With hybrid DFT (HSE06), we obtain for a N substitutional on O complexed with a Ca substitutional on Hf (N_O–Ca_Hf) in monoclinic HfO2 (+1 charge state, total spin 1, O site with 3 bonds to Hf averaging 2.08 Å, approximate point group C1) a N↑ − N↓ summed over all Ca atoms of 0.02 electrons, a N↑ − N↓ summed over all Hf atoms of 0.04 electrons, a N↑ − N↓ summed over all N atoms of 1.33 electrons and a N↑ − N↓ summed over all O atoms of 0.61 electrons.
Calculations on a Ca substitutional on Ga (Ca_Ga) in GaN (spin-1/2 center with charge 0, near-Cs symmetry) with r2SCAN on HSE06 geometries yield a N↑ − N↓ summed over all Ca atoms of 0.04 electrons, a N↑ − N↓ summed over all Ga atoms of -0.03 electrons and a N↑ − N↓ summed over all N atoms of 0.99 electrons.